DFT results

compound & space group & theory & result & experiment \\
\hline
trigonal Ge₂W₅As₂Te₁₀ & P3m1 & r2SCAN+rVV10 & computed bandgap energy 0.8 eV & - \\
KCuMnF6 & C2/c & a test of r2SCAN's magnetic order (no splitting calculated) & HSE06-calculated average altermagnetic (AM) splitting of opposite-spin bands 0.000 eV & - \\
orthorhombic sodium dihydrogen phosphide & Cmcm & r2SCAN & volumetric mass density 1.28 g/cc; cohesive energy E_c 2.51 eV per atom & - \\
orthorhombic MgPH₂Br & Pmm2 & r2SCAN & volumetric mass density 2.09 g/cc; E_compound − E_competing phases 26 meV per atom; cohesive energy E_c 2.87 eV per atom & - \\
CuFe2VS4 & P-42m & r2SCAN & average volume per atom 20 Å^3/atom & - \\
TlLuZnTe3 & Cmcm & r2SCAN+rVV10 & average volume per atom 31 Å^3/atom & - \\
hexagonal Re₂B₂P & P6₃/mmc & PBE & average volume per atom 11 Å^3/atom & - \\
tetragonal Pt₄Ni₃Co & P4/mmm & r2SCAN & E_f -0.1 eV per atom & - \\
tetragonal BeEuF₄ & I4₁/amd & r2SCAN & E_f -3.8 eV per atom & - \\
WSeBr4 & P-1 & r2SCAN+rVV10 & average volume per atom 30 Å^3/atom & - \\
rhombohedral AlPO₃ & R-3 & r2SCAN+rVV10 & E_f -2.5 eV per atom & - \\
trigonal ZrSbSe₂ & P-3m1 & r2SCAN+rVV10 & E_f -1.1 eV per atom & - \\
tetragonal FeMg₂BaTe₄I & I4/mcm & PBE & volumetric mass density 5.37 g/cc; E_compound − E_competing phases 306 meV per atom; cohesive energy E_c 2.94 eV per atom & - \\
orthorhombic PtCs₂S₂ & Immm & DD-r2SCANH with spin-orbit coupling & E_g^dir − E_g (DD-r2SCANH) 0.37 eV & - \\
hexagonal SrKAs & P6₃/mmc & optB86b-vdW & average volume per atom 29 Å^3/atom & - \\
CaSiN2 & P212121 & HSE06 & computed minimum direct energy gap 5.49 eV; volumetric mass density 3.35 g/cc & CaSiN2 (orthorhombic, Pbca): optical gap 4.16 eV (powder, diffuse reflection spectrum) \\
trigonal Th₂Na₃CsF₁₂ & P3 & r2SCAN & volumetric mass density 5.00 g/cc; E_compound − E_competing phases 21 meV per atom; cohesive energy E_c 5.29 eV per atom & - \\
orthorhombic Ir₅V₃ & Amm2 & PBE & average volume per atom 14 Å^3/atom & - \\
KAgBa3Te3 & P4/mmm & r2SCAN+rVV10 & E_f -1.5 eV per atom & - \\
ZrHg3GeTe & P4/nmm & r2SCAN & average volume per atom 25 Å^3/atom & - \\
rhombohedral Ag₄PdEu & R3m & r2SCAN & volumetric mass density 9.71 g/cc; E_compound − E_competing phases -2 meV per atom; cohesive energy E_c 3.23 eV per atom; density of states at the Fermi level 0.36 per eV per atom & - \\
LiLuO2 & Pbca & HSE06 & computed minimum direct energy gap 6.26 eV; volumetric mass density 7.61 g/cc; E_compound − E_competing phases 30 meV per atom & - \\
Sr2MnUO6 & R-3 & r2SCAN+U & magnetic moment per atom 0.5 μB per atom & - \\
monoclinic FeLa₃O₅ & C2/m & r2SCAN+U & E_f -3.1 eV per atom & - \\